formula; symmetry; case; theory; remark; result; measured
Cu10InSnZn8; I4/mmm, No. 139; -; TM; -; average DOS within approximately ±0.4 eV of the Fermi level 0.227 states/eV per atom; -
AlMgPt6; P4/mmm, No. 123; V_Pt (q = 0) center (next to 4 Mg and 8 Pt), vs. pure elements, 32 atoms/cell; PET-OMat-S (machine-learned potential); -; E_f 1.67 eV; -
Ge2STe; Pmc21, No. 26; nanosheet, 2L; SG4; -; calculated direct band gap 0.847 eV; -
Y2AlGaO6; P21/c; -; DFT (PBEsol); -; volume 10.5 Å³ per atom; -
BaGeNi(100); Pnma, No. 62; 11.7 Å thick; DFT (r2SCAN); -; surface energy σ 0.75 J m-2; -
SSeTl4(010); C2/m, No. 12; 4.4 Å thick; vdW-DF2; doubtful: it includes the strain energy of another functional's geometry; surface energy σ 0.27 J m-2; -
CaPd4Ge2; P42/mnm; (001) surface, 3.9 Å film; DFT (r2SCAN); -; "average nearest-neighbor distance 2.516 Å; slab thickness between the outermost nuclei 2.203 Å; shortest nearest-neighbor distance 2.431 Å"; -
Li2AcBS4; I-42m; (100) surface, 9.5 Å film; hybrid DFT (HSE06); -; ionization potential 6.62 eV; -
C15 Co2Nb; Fd-3m, No. 227; Ag_Co center, 1/16 substitution; DFT (PBEsol); -; average DOS within approximately ±0.4 eV of the Fermi level 1.487 states/eV per atom; -
tetragonal perovskite O3RuSr; I4/mcm, No. 140; Lu_Ru center, 1/8 substitution; DFT (PBEsol); -; "average DOS within approximately ±0.4 eV of the Fermi level 0.502 states/eV per atom; electron spin polarization in an energy window around E_F -8.37 %; cell spin magnetic moment 9.921 Bohr magnetons; largest local spin magnetic moment μ_spin 1.260 Bohr magnetons"; -
BaCaPb(101); P4/nmm, No. 129; 8.9 Å thick; DFT (r2SCAN); -; ionization potential 3.68 eV; -
NaCl-type SbU; -; -; DFT (PBEsol); -; formation energy per atom 0.02 eV atom⁻¹; formation enthalpy = -138.5 kJ/mol (298.15 K, direct reaction calorimetry)
Al3AsGaSb3; R3m, No. 160; Hg_Ga center, 1/4 substitution; DFT (PBEsol); doubtful; energy of substitution 0.86 eV; -
GdInPt2(10-10); P63/mmc, No. 194; 3.9 Å thick; DFT (r2SCAN); doubtful; work function Φ 3.60 eV; -
AgCuAl2S4; I-42m; (100) surface, 5.3 Å film; hybrid DFT (HSE06); doubtful: it includes the strain energy of another functional's geometry; surface energy σ 1.11 J m-2; -
Pd2Ta(001); I4/mmm, No. 139; 16.7 Å thick; HSEsol; -; calculated E_gap 0.00 eV; -
Ti3W; Cmcm; (001) surface, 4.4 Å film; WC; -; average DOS within approximately ±0.2 eV of the Fermi level 1.519 states/eV per atom; -
Bi3InSb2Te9; -; V_Te (q = 0) center (site 2 of 9) in a sheet, vs. pure elements, 30 atoms/cell; hybrid DFT (HSE06); -; E_f 1.59 eV; -
HfIr4Sb4Zr3; P-42m, No. 111; -; HSE12s+SOC; -; calculated E_gap 0.00 eV; -
LaPt2Y; Amm2, No. 38; -; r2SCAN+D3(BJ)-ATM; -; volume 23.4 Å³ per atom; -
Cu2HgSe2SnTe2; C2, No. 5; Br_Se center, 1/8 substitution; hybrid DFT (HSE06); -; average DOS within approximately ±0.4 eV of the Fermi level 0.097 states/eV per atom; -
Au2Pd3Pt; P4/mmm, No. 123; -; hybrid DFT (HSE06); doubtful: it includes the strain energy of another functional's geometry; formation energy per atom -0.08 eV atom⁻¹; -
LuNaPo2; R-3m, No. 166; -; hybrid DFT (HSE06); -; volume 33.2 Å³ per atom; -
MoNZr; P4/nmm, No. 129; -; optB88-vdW; -; calculated E_gap 0.00 eV; -